Simulation summary

crystal, symmetry, case, method, remark, result
(110) tetragonal Hf5Se4 surface, "I4/m, No. 87", 21.9 Å thick film, HSE06, doubtful: it includes the strain energy of another functional's geometry, surface energy per unit area 0.63 J m-2
(110) cubic Y2NiZn surface, "Fm-3m, No. 225", 7.3 Å thick film, LDA, -, work function φ 2.87 eV
monoclinic Cs2BaSn2Te4, "C2/m, No. 12", "neutral barium self-interstitial (Ba_{i}), cell size N_atoms = 27", r2SCAN+D3(BJ)-ATM, -, computed widest DOS gap near the Fermi level EF 0.925 eV; computed E_LUMO − E_HOMO 0.925 eV
tetragonal Co3CuAl4, "P4/mmm, No. 123", "neutral aluminum vacancy (V_{Al}) (13-fold site), cell size N_atoms = 32", HSEsol, -, "near-Fermi-level density of states (DOS, window half-width ≈ 0.4 eV) 0.191 states/eV per atom"
D03 triiron aluminide, -, "iron-site platinum (Pt_{Fe}) (next to 4 Al and 4 Fe), 16.7% Pt doping", PBEsol, -, "near-Fermi-level density of states (DOS, window half-width ≈ 0.4 eV) 0.731 states/eV per atom; near-EF spin polarization -25.65 %; total spin moment ms of the cell 10.39 μB; highest spin magnetic moment among all atomic sites 2.528 μB"
(001) tetragonal Ag4SnSe5 surface, "I4/m, No. 87", 8.2 Å thick film, HISS, doubtful: it includes the strain energy of another functional's geometry, surface energy per unit area 0.32 J m-2
Hf3NbC2Si2, P3m1, "(11-20) surface, 4.8 Å film", HSE06, -, work function φ 3.29 eV
orthorhombic In2AsSb, "Pmc21, No. 26", "neutral oxygen interstitial (O_{i}), 32-atom supercell, elemental reference states", TM, doubtful: it includes the strain energy of another functional's geometry, formation enthalpy -1.37 eV